amorphous Ga-Zn oxide (Ga:Zn = 5:1), O atom (bonded to 3 Ga; 3.40 Å from the defect) at an O vacancy (charge 0; the missing O was bonded to 3 Ga; nearest metals Ga at 1.6 Å, Ga at 1.7 Å, Ga at 2.3 Å, Ga at 3.2 Å and Ga at 3.3 Å) | HSE06 on r2SCAN geometries (remark: such values missed their lab check; a learned potential made the glass; includes a lasting rearrangement of the glass) | ¹⁷O C_Q: 5.80 MHz
ordered In0.25Al0.75P in P-43m, cadmium incorporated on the indium sublattice, an ordered alloy, with the pure elements as reservoirs | HSE06 hybrid DFT (remark: not checked against measurements) | defect formation energy at mid-gap: 0.79 eV | favored charge state for the Fermi level at the gap center: -1 e | formation energy (charge 0, Fermi level at VBM): 1.62 eV | formation energy (charge -1, Fermi level at VBM): 1.99 eV
Nb2N (niobium subnitride) in P-31m, Ga solute, rich limits set by the pure elements or spontaneous vacancies, ignoring other compounds | PBEsol on r2SCAN geometries (remark: not checked against measurements) | equilibrium activation energy for diffusion by the interstitial mechanism, relative to its most stable site (Nb-rich limit): 3.84 eV | equilibrium activation energy for diffusion by the interstitial mechanism, relative to its most stable site (N-rich limit): 5.44 eV
diamond-cubic germanium, interstitial vanadium, at the measured lattice, charge +1, spin 2, about Td symmetry, nucleus: Ge with 4 Ge at 2.45 Å, 6.33 Å from the atom with the most spin, mean of 24 alike | DD-PBE0 on HSE06 geometries (remark: a mean over unlike nuclei or directions) | atomic spin population (Voronoi partitioning): 0.004 electrons
bare (001) surface of monoclinic HfO2, Al atom (bonded to 2 C and Cl, and to O of the surface) of intact adsorbed AlMe2Cl, coverage 0.95 per nm² | r2SCAN ΔSCF on r2SCAN+rVV10 geometries (remark: not checked against measurements; the surface is metastable, as it has a lower form; a bond of the surface opens) | Al 2p3/2 photoelectron binding-energy shift ΔE_b, taking Al bonded to 2 C and Cl in gaseous AlCl(CH3)2 as zero: -1.85 eV | initial-state part of the Al 2p3/2 binding-energy shift relative to Al bonded to 2 C and Cl in gas-phase AlMe2Cl: -0.62 eV | ΔE_FS for Al 2p3/2 relative to Al bonded to 2 C and Cl in gaseous AlMe2Cl: -1.23 eV
amorphous Ga-Zn mixed oxide with a molar Ga-to-Zn ratio of 1:2, Zn atom (bonded to 4 O; 2.49 Å from the defect) at interstitial H (charge +1; as a hydroxyl; nearest metals Zn at 2.5 Å, Zn at 2.5 Å, Zn at 2.5 Å, Zn at 2.8 Å and Zn at 2.8 Å) | r2SCAN meta-GGA (remark: not checked against measurements; a learned potential made the glass; without the cell's charged background, about 0.2 eV higher per unit of positive charge; with the core hole its sign may differ) | Zn 1s BE shift (initial state only) vs. mean Zn BE of the defect-free film: 0.35 eV | initial-state contribution to the Zn 1s binding energy shift, referenced to the same atom with no defect present: 0.11 eV
monoclinic ZrO2 in P21/c, Hf on Zr's site next to Mg on Zr's site, charge -1, spin 1/2, about C1 symmetry, nucleus: Mg with 6 O at 2.02 to 2.24 Å, part of the defect, 2.18 Å from the atom with the most spin | r2SCAN on HSE06 geometries (remark: this charge is never the stable one; the isotropic part lacks core polarization) | A_iso(²⁵Mg): 1.98 MHz | b(²⁵Mg) = (A∥ − a)/2: -0.20 MHz
the gas-phase dissociative ionization e⁻ + Si(OMe)3(acac) → Si(OMe)2(acac) + OCH3⁺ (rearranged) + 2 e⁻, acac: acetylacetonato | B2GP-PLYP-D3(BJ)//ωB97X-D3(BJ) (remark: not checked against measurements) | 0 K thermochemical limit for the reaction: 10.23 eV
reaction Co(iPr-amd)2* → Co(iPr-amd)* + iPr-amd* on Co/Si-terminated CoSi(100) precovered with 5.1 Cl per nm², 1.56 nm² cell, iPr-amd: N,N'-diisopropylacetamidinate | harmonic transition-state theory on rev-vdW-DF2 (remark: this method missed its lab check on clean surfaces' barriers; includes a transfer of charge that depends on the cell, and is probably overstated; the surface itself rearranges; the layer rearranges into a higher form than its reference, and a lower one may exist; a lower path may have been missed; no saddle was found on the path; may be too fast, as any rise to the separated fragments isn't counted) | log₁₀ of the forward rate constant k_f (s⁻¹) at 200 °C: -8.1 | log₁₀ of the forward rate constant k_f (s⁻¹) at 300 °C: -5.4 | log₁₀ of the forward rate constant k_f (s⁻¹) at 400 °C: -3.4
amorphous Ga-Zn oxide (Ga:Zn = 1:5), O atom (bonded to 4 Zn; 3.47 Å from the defect) at interstitial H (charge +1; as a hydroxyl; nearest metals Zn at 2.3 Å, Zn at 2.3 Å, Zn at 2.4 Å, Zn at 2.6 Å and Zn at 2.9 Å) | r2SCAN meta-GGA (remark: such values missed their lab check; a learned potential made the glass) | ¹⁷O C_Q: -2.61 MHz | electric field gradient asymmetry parameter: 0.12
TaN in P-62m, Pd migration by the vacancy mechanism, on Ta's site, paired with a vacancy of Ta | PBEsol on r2SCAN geometries (remark: not checked against measurements; may not be converged with the cell's size) | E_b(solute–vacancy), with E_b > 0 for attraction: 0.14 eV
c-diindium trioxide, interstitial nitrogen, net spin 2 μB at charge +1 and 1 μB at charge 0 | r2SCAN meta-GGA (remark: the host also self-traps holes; from an extrapolated curve; such barriers missed their lab check, and real ones can be far lower) | non-radiative hole-capture barrier by Marcus theory, starting from charge state 0: 0.06 eV
pristine Rh(111), ordered monolayer of the alcohol C12H26O (R-OH → RO* + ½ H2, R = dodecyl), 4.02 molecules per nm², 1 per cell | BEEF-vdW on rev-vdW-DF2 geometries (remark: not checked against measurements) | reaction energy per molecule relative to the uncoated surface and gas-phase molecules (negative = favorable): -0.71 eV | work function of the bare surface: 5.36 eV
surface-hydroxylated α-Al2O3(0001) with bridge-bonded OH at an areal density of 15.3 nm⁻², band of the bend of OH bonded to two Al (the higher in wavenumber of 2 such; 5 modes per cell) at the reacting site before the step O-H* + RuCp2 → O-Ru(C5H5)* + CpH, 1.4 nm² cell | r2SCAN+rVV10 (remark: such values missed their lab check in r2SCAN+rVV10) | harmonic vibrational frequency of the band's lowest mode: 901 cm-1 | max. harmonic freq. in the band: 963 cm-1
amorphous phase of In-Ga-Zn-O with 5:1:6 cation stoichiometry, O atom (bonded to 1 In and 3 Zn; to 2 In and 2 Zn without the defect; 1.55 Å from the defect) at an O vacancy with one H 3.3 Å away (charge -1; as H on metal; the missing O was bonded to 2 In and 2 Zn; the metals nearest to the vacant site are In at 1.6 Å, Zn at 1.8 Å, Zn at 2.0 Å, Zn at 2.3 Å and Zn at 3.6 Å) | r2SCAN meta-GGA (remark: such values missed their lab check; a learned potential made the glass; it may ionize in a larger cell; metals trap two of the electrons, and in HSE06 such forms are almost never as stable as charge +1) | ¹⁷O C_Q: -2.12 MHz | electric field gradient asymmetry parameter: 0.57
amorphous In-Zn oxide (In:Zn = 1:1), O atom (neighbours Zn at 1.90 Å (which has 4 O), Zn at 1.97 Å (4 O), Zn at 2.01 Å (4 O), In at 2.07 Å (5 O); 2.3 Å from the defect) at an O vacancy (charge +2; the missing O was bonded to 2 In and 2 Zn; nearest metals In at 2.2 Å, Zn at 2.3 Å, Zn at 2.5 Å, In at 2.7 Å and Zn at 2.9 Å) | LAK on r2SCAN geometries (remark: such values missed their lab check; a learned potential made the glass; includes a lasting rearrangement of the glass; the sign means little, as η is near 1) | ¹⁷O C_Q: -1.48 MHz | electric field gradient asymmetry parameter: 0.86
gaseous ZnCl(NiPr2), name: chloro(diisopropylamido)zinc | G0W0@ωB97X-D3(BJ)//ωB97X-D3(BJ) (remark: not checked against measurements) | electron binding energy of occupied level 2, numbered downward from the highest with degenerate levels taken together: 11.0 eV | electron binding energy of occupied level 3, numbered downward from the highest with degenerate levels taken together: 11.3 eV | electron binding energy of occupied level 4, numbered downward from the highest with degenerate levels taken together: 12.0 eV | electron binding energy of occupied level 5, numbered downward from the highest with degenerate levels taken together: 12.2 eV | electron binding energy of occupied level 6, numbered downward from the highest with degenerate levels taken together: 12.7 eV | electron binding energy of occupied level 7, numbered downward from the highest with degenerate levels taken together: 12.8 eV
W deposition on an W(110) substrate by thermal ALD with sequential exposures to W(C6H6)2 and then (CH3)3CNH2, doses: 10 Pa for 2 s then 100 Pa for 10 s, with 5 s purges | a mean-field microkinetic model on optB88-vdW//rev-vdW-DF2 (worse than guessing on published processes) (remark: this model missed its lab check; the model has no sink for the precursor's carbon, so any that stays limits growth; no growth of W, with solid C favoured; that may be false, as this functional puts deposition too far uphill) | net W GPC at 200 °C: 0.00 atoms/nm² | net W GPC at 300 °C: 0.00 atoms/nm² | net W GPC at 400 °C: 0.00 atoms/nm²
H/Ru(0001) (1 ML, fcc hollow), B atom (bonded to 4 H, and to 3 Ru of the surface) of intact adsorbed BH3, coverage 0.99 per nm² | r2SCAN+rVV10 (remark: a bond of the surface opens) | shortest B–H bond: 1.22 angstrom | length of the longest boron–hydrogen bond: 1.32 angstrom | B(adsorbate)-Ru(surface) bond distance: 2.29 angstrom | height above the topmost non-hydrogen atom of the adsorbate-free surface: 1.8 angstrom
reaction Ru(EtCp)2* + H* → Ru(EtCp)* + EtCpH* on Al-terminated RuAl(100) precovered with 13.6 H per nm², 1.61 nm² cell, EtCpH: 1-ethylcyclopentadiene | rev-vdW-DF2 (remark: this method missed its lab check on clean surfaces' barriers; only an estimate, as no saddle converged) | energy barrier measured from the isolated adsorbed reactants: 1.69 eV
pristine Cu(111), F atom (bonded to C; one of 2 alike) of intact adsorbed CF2, coverage 1.14 per nm² | r2SCAN+rVV10 | length of the F–C bond: 1.34 angstrom | height above the topmost non-hydrogen atom of the adsorbate-free surface: 2.5 angstrom
wurtzite AlN in P63mc, Ca on Al's site next to Ca on Al's site, in its lowest form at each charge | DD-r2SCAN (remark: the spin is unsure; not checked against measurements) | lowest principal value of the defect elastic dipole, q = +1, Fermi energy at the valence-band maximum (expansion positive): 30.5 eV | intermediate principal component of the defect elastic dipole in charge state +1, Fermi energy at the valence-band maximum, positive for a defect that expands the host: 33.8 eV | P_max(q = +1, E_F = E_VBM), largest eigenvalue of the elastic dipole tensor (positive = expansion): 35.7 eV
the reaction Ti(CH3)Cl3* → Ti(CH2)Cl3* + H* on Si-terminated C54-TiSi2(111) precovered with 5.9 I per nm², 1.36 nm² cell | harmonic transition-state theory on RPBE//rev-vdW-DF2 (remark: an adsorbed state may be short-lived; the layer has a lower arrangement that the search missed; the surface itself rearranges; may be too fast, as any rise to the separated fragments isn't counted; the reactant is unbound in this method, so this means little) | log₁₀ of the forward rate constant k_f (s⁻¹) at 200 °C: -15.2 | log₁₀ of the forward rate constant k_f (s⁻¹) at 300 °C: -10.5 | log₁₀ of the forward rate constant k_f (s⁻¹) at 400 °C: -7.2
PtAl2 (platinum dialuminide) in Fm-3m, sulfur trapped by the aluminum vacancy | r2SCAN+rVV10 on rescaled r2SCAN geometries (remark: not checked against measurements; the lowest interstitial has a host atom off its site, which may take a high barrier to reach; in the undisturbed crystal it would dissolve less, bind to vacancies much more strongly and perhaps move faster) | log10 of the vacancy concentration per host atom required to trap 50% of the S at 100 °C: -9.5 | log10 of the vacancy concentration per host atom required to trap 50% of the S at 400 °C: -5.1 | log10 of the vacancy concentration per host atom required to trap 50% of the S at 800 °C: -3.1
lanthanum- and hydrogen-doped tetragonal ZrO2 (space group P42/nmc) with La on 3.12% of the cation sites and H on 1.56% of the anion sites, stress-free, one quasi-random Zr31LaO63H cell | r2SCAN+rVV10 (remark: not checked against measurements) | shortest pseudocubic lattice parameter: 5.100 angstrom | b_pc (a_pc ≤ b_pc ≤ c_pc): 5.100 angstrom | longest pseudocubic lattice parameter: 5.218 angstrom
amorphous In-Zn oxide (In:Zn = 1:5), O atom (neighbours Zn at 1.92 Å (which has 4 O), Zn at 2.01 Å (4 O), Zn at 2.07 Å (4 O), Zn at 2.12 Å (5 O)), defect-free, quenched sample 6, 1 eV broadening, energy scale calibrated to ZnO's measured peak | r2SCAN with a full core hole (remark: such values missed their lab check; a learned potential made the glass) | E_onset (O K-edge, σ = 0.25 Mb): 531.94 eV | intensity-weighted mean energy of the O K-edge absorption (528–548 eV): 538.58 eV | X-ray absorption peak energy E_p (O K edge, 1st of 3 peaks): 534.2 eV | O K-edge photoabsorption peak location (no. 2 of 3): 538.0 eV | photon energy at the 3rd of 3 O K-edge absorption maxima: 543.9 eV
ordered Hf0.5Zr0.5O2 in Pc, cobalt incorporated on the hafnium sublattice, polar orthorhombic phase, Hf and Zr in alternate (001) planes, charge 0, spin 5/2, about C1 symmetry, nucleus: O with 1 Co at 2.00 Å, 1 Hf at 2.35 Å and 1 Zr at 2.37 Å, 2.0 Å from the atom with the most spin | DD-PBE0 on HSE06 geometries (remark: a lower, rearranged state exists) | Fermi contact hyperfine coupling a_iso of ¹⁷O: -19.2 MHz | ¹⁷O anisotropic HFCC A_aniso (A∥ = A_iso + 2A_aniso): -22.7 MHz | ¹⁷O quadrupole coupling constant: -12.8 MHz | atomic spin population (Voronoi partitioning): 0.914 electrons
α-cristobalite SiO2(101) with 4.9 single silanols per nm², reaction O-Mn(EtCp)* + H2O → O-Mn(OH)* + EtCpH (co-reactant's ligand exchange; following O-H* + Mn(EtCp)2 → O-Mn(EtCp)* + EtCpH; the grafted Mn is bonded to one O and one OH of the surface), 1.63 nm² cell | RPBE//r2SCAN+rVV10 (remark: not checked against measurements) | E_ads before reaction (negative = bound): -0.19 eV | reaction energy ΔE, separated reactants → separated products: -0.37 eV | energy of the adsorbed products relative to the separated reactants, before desorption: -0.40 eV | desorption energy of the volatile product: 0.03 eV
cubic zinc telluride, iridium incorporated on the zinc sublattice | HSE06 hybrid DFT | maximum stable charge state, q_max: 1 e | lower end of the stable charge-state range: -1 e
reaction Al(CH3)2* + ZrF4* → Al(CH3)2F* + ZrF3* on Al-terminated D023-ZrAl3(110) | harmonic transition-state theory on rev-vdW-DF2 (remark: this method missed its lab check on barriers; the saddle has no imaginary mode on a rigid slab) | log10 of the forward rate constant in s⁻¹ at 200 °C, per site at unit coverages: 5.9 | log10 of the forward rate constant in s⁻¹ at 300 °C, per site at unit coverages: 7.2 | log10 of the forward rate constant in s⁻¹ at 400 °C, per site at unit coverages: 8.0 | common logarithm of the rate constant of the back reaction in s⁻¹ per site, at 300 °C and unit coverages: 11.1
a-InGaZnO4 with OH coverage of 6.9 nm⁻², N atom (in C8H18N2W; bonded to C and W) of the adsorbed product of the step O-H* + O-W(NtBu)2(NMe2)* → (O)2W(NtBu)2* + HNMe2 (earlier: W(NtBu)2(NMe2)2 binds at O-H and loses NMe2 as HNMe2), coverage 0.86 per nm² | PBEsol ΔSCF on r2SCAN+rVV10 geometries (remark: not checked against measurements; one small patch, and a learned potential made the glass; the surface is metastable, as it has a lower form; the product may have lower forms) | core-level N 1s binding-energy shift (relative to N bonded to C and W in gaseous W(NtBu)2(NMe2)2): -0.17 eV
V2N (divanadium nitride) in P-31m, iron incorporated on the vanadium sublattice | RPBE on r2SCAN geometries | Fe magnetic moment: 2.08 Bohr magnetons